DFT results

Crystal  System  Method  Remark  Effective Bader charge at the TS geometry of the Si atom taking part in the reaction [e]  Effective Bader charge at the TS geometry of the Cl atom taking part in the reaction [e]  Effective Bader charge at the TS geometry of the N atom taking part in the reaction [e]
β-Si3N4(0001) with respective NH2 and NH surface densities of 6.0 and 6.0 nm⁻²  reaction N-Si(SiCl3)Cl2* + NH2 → N-Si(SiCl3)Cl(NH2)* + Cl (ligand's substitution by a radical; following N-H* + Si2Cl6 → N-Si(SiCl3)Cl2* + HCl; the grafted Si is bonded to one NH of the surface; SiCl3 = trichlorosilyl), 1.50 nm² cell  r2SCAN+rVV10  charges from the smooth valence density  2.51  -0.75  -0.94